At the HSE06 at r2SCAN's lattice level, sulfur substituting for oxygen adjacent to magnesium substituting for silicon in alpha-quartz silicon(IV) oxide (charge +2, C1 symmetry, local vibrational mode: the only one, mainly a stretch of O-S, in a phonon gap) (remark: its lab check passed, but had no case like this; may lie within the host's longitudinal optical band) shows a harmonic wavenumber of 937 cm-1.